MoO2Cl2 adsorbed on bare ZrN(100), coverage 0.73 per nm², intact by rev-vdW-DF2 -> shortest O_ads–Zr_surf bond distance 2.06 Å